DFT results

HISS predicts that interstitial oxygen near the interface between amorphous HfO2 and the underlying amorphous InGa3Zn2O8 (0.1 Å deep in a-HfO2 from interface 2, 1 In + 2 O bonded in charge state +2, 2 Ga + 1 In + 1 Zn bonded in charge state -2) (remark: one site in one model; the defect moves or rebonds away from this site; its depth differs with its charge; the same calculation in HSE06 missed its lab check) has a transition level above valence band of amorphous InGa3Zn2O8 (+1/0) of 1.65 eV.